First-principles data

[LAK on r2SCAN geometries] a-InGaZnO4 (cooling rate 3 K/ps), O atom (bonded to 1 In, 1 Ga and 1 Zn; 2.96 Å from the defect) at an O vacancy holding two H (charge +2; as one H on metal and a hydroxyl; the missing O was bonded to 1 In, 1 Ga and 1 Zn; nearest metals In at 2.0 Å, Ga at 2.0 Å, Zn at 2.5 Å, Zn at 2.9 Å and Ga at 2.9 Å) (remark: such values missed their lab check; a learned potential made the glass): C_Q(¹⁷O) = 5.24 MHz
[HSE06 on r2SCAN geometries] amorphous In-Ga-Zn oxide (In:Ga:Zn = 3:1:1), O atom (bonded to 3 In and 1 Zn; 3.45 Å from the defect) at an O vacancy holding two H (charge +2; as one H on metal and a hydroxyl; the missing O was bonded to 2 In and 2 Zn; nearest metals In at 2.0 Å, Zn at 2.2 Å, In at 2.4 Å, Zn at 2.7 Å and Zn at 3.1 Å) (remark: such values missed their lab check; a learned potential made the glass): C_Q(¹⁷O) = 1.82 MHz
[r2SCAN with semicore states] amorphous indium gallium zinc oxide with an atomic ratio of In:Ga:Zn = 4:2:3, O atom (bonded to 2 In and 2 Zn at 1.93 to 2.24 Å), defect-free quenched configuration #1 (remark: such values missed their lab check; a learned potential made the glass): C_Q(¹⁷O) = -2.03 MHz
[r²SCAN] amorphous indium gallium zinc oxide with an atomic ratio of In:Ga:Zn = 1:4:1, O atom (bonded to 1 In and 2 Ga at 1.83 to 2.27 Å), defect-free quenched configuration #1 (remark: such values missed their lab check; a learned potential made the glass): C_Q(¹⁷O) = 5.12 MHz, EFG asymmetry parameter η = 0.70
[LAK on r2SCAN geometries] amorphous In-Zn-O with In:Zn = 1:1, O atom (bonded to 3 In and 1 Zn; 2.94 Å from the defect) at an O vacancy (charge 0; the missing O was bonded to 3 In and 1 Zn; nearest metals Zn at 1.9 Å, In at 2.1 Å, In at 2.2 Å, In at 2.7 Å and Zn at 3.3 Å) (remark: such values missed their lab check; a learned potential made the glass; the structure isn't a minimum in HSE06; it may ionize in a larger cell): C_Q(¹⁷O) = -2.45 MHz
[r2SCAN with semicore states] amorphous In-Ga-Zn oxide (In:Ga:Zn = 4:1:1), O atom (bonded to 2 In and 1 Ga at 1.93 to 2.15 Å), defect-free, quenched sample 1 (remark: such values missed their lab check; a learned potential made the glass): C_Q(¹⁷O) = 2.97 MHz
[HSE06 on r2SCAN geometries] amorphous indium gallium zinc oxide with an atomic ratio of In:Ga:Zn = 1:1:4, O atom (bonded to 1 In, 1 Ga and 2 Zn; to 1 Ga and 3 Zn without the defect; 2.83 Å from the defect) at an O vacancy (charge 0; the missing O was bonded to 2 Ga and 1 Zn; nearest metals Ga at 1.4 Å, Ga at 1.6 Å, Zn at 1.7 Å, Ga at 3.1 Å and Ga at 3.5 Å) (remark: such values missed their lab check; a learned potential made the glass): C_Q(¹⁷O) = 3.40 MHz
[r²SCAN] amorphous indium gallium zinc oxide with an atomic ratio of In:Ga:Zn = 1:1:2, O atom (bonded to 2 In, 1 Ga and 1 Zn at 1.84 to 2.22 Å), defect-free quenched configuration #1 (remark: such values missed their lab check; a learned potential made the glass): C_Q(¹⁷O) = -3.65 MHz, EFG asymmetry parameter η = 0.19
[HSE06 on r2SCAN geometries] amorphous In-Zn-O with In:Zn = 1:5, O atom (bonded to 4 Zn at 1.92 to 2.12 Å) (the higher in coupling of 2 such), defect-free quenched configuration #1 (remark: such values missed their lab check; a learned potential made the glass): C_Q(¹⁷O) = 3.13 MHz
[HSE06 on r2SCAN geometries] amorphous In-Ga-O with In:Ga = 1:2, O atom (bonded to 2 In and 1 Ga; 3.78 Å from the defect) at an O vacancy holding one H (charge +1; as H on metal; the missing O was bonded to 2 In and 1 Ga; nearest metals Ga at 1.9 Å, In at 2.2 Å, In at 2.4 Å, Ga at 3.0 Å and Ga at 3.4 Å) (remark: such values missed their lab check; a learned potential made the glass): C_Q(¹⁷O) = 4.49 MHz
[LAK on r2SCAN geometries] amorphous indium gallium zinc oxide with an atomic ratio of In:Ga:Zn = 3:1:2, O atom (bonded to 1 In, 1 Ga and 1 Zn; 2.74 Å from the defect) at an O vacancy holding two H (charge +2; as one H on metal and a hydroxyl; the missing O was bonded to 2 In and 1 Ga; nearest metals Ga at 1.8 Å, In at 2.2 Å, In at 2.4 Å, Ga at 3.4 Å and Zn at 3.5 Å) (remark: such values missed their lab check; a learned potential made the glass): C_Q(¹⁷O) = 4.65 MHz
[r²SCAN] amorphous In-Zn-O with In:Zn = 1:3, O atom (bonded to 1 In and 3 Zn at 1.95 to 2.22 Å), defect-free quenched configuration #2 (remark: such values missed their lab check; a learned potential made the glass): C_Q(¹⁷O) = 1.53 MHz, EFG asymmetry parameter η = 0.84
[HSE06 on r2SCAN geometries] amorphous indium gallium zinc oxide with an atomic ratio of In:Ga:Zn = 5:1:3, O atom (bonded to 3 In and 1 Zn at 2.02 to 2.20 Å), defect-free quenched configuration #3 (remark: such values missed their lab check; a learned potential made the glass): C_Q(¹⁷O) = 2.99 MHz
[HSE06 on r2SCAN geometries] amorphous In-Ga-Zn oxide (In:Ga:Zn = 2:2:1), O atom (bonded to 1 In, 2 Ga and 1 Zn at 1.88 to 2.32 Å), defect-free, quenched sample 5 (remark: such values missed their lab check; a learned potential made the glass): C_Q(¹⁷O) = 2.78 MHz
[LAK on r2SCAN geometries] amorphous In-Ga-Zn oxide (In:Ga:Zn = 2:1:1), O atom (bonded to 2 In and 1 Ga; 3.91 Å from the defect) at interstitial H (charge -1; as H on metal; nearest metals Zn at 1.6 Å, Ga at 1.8 Å, In at 3.0 Å, In at 3.2 Å and Zn at 3.3 Å) (remark: such values missed their lab check; a learned potential made the glass; usually not the lowest form at this charge): C_Q(¹⁷O) = 4.92 MHz
[r²SCAN] amorphous indium gallium zinc oxide with an atomic ratio of In:Ga:Zn = 1:3:2, O atom (bonded to 3 Ga and 1 Zn; 2.52 Å from the defect) at an O vacancy holding one H (charge +1; as H on metal; the missing O was bonded to 3 Ga and 1 Zn; nearest metals Ga at 1.8 Å, Ga at 2.2 Å, Ga at 2.3 Å, Zn at 2.3 Å and Ga at 2.9 Å) (remark: such values missed their lab check; a learned potential made the glass): C_Q(¹⁷O) = -2.83 MHz, EFG asymmetry parameter η = 0.75
[HSE06 on r2SCAN geometries] amorphous In-Ga-O with In:Ga = 3:1, O atom (bonded to 2 In and 1 Ga; to 3 In and 1 Ga without the defect; 3.85 Å from the defect) at interstitial H (charge +1; as a hydroxyl; nearest metals In at 2.5 Å, In at 2.7 Å, In at 2.7 Å, In at 2.9 Å and In at 3.0 Å) (remark: such values missed their lab check; a learned potential made the glass; includes a lasting rearrangement of the glass): C_Q(¹⁷O) = 5.56 MHz
[HSE06 on r2SCAN geometries] amorphous In-Ga oxide (In:Ga = 1:1), O atom (bonded to 1 In and 3 Ga at 1.92 to 2.19 Å), defect-free, quenched sample 1 (remark: such values missed their lab check; a learned potential made the glass; the sign means little, as η is near 1): C_Q(¹⁷O) = 1.59 MHz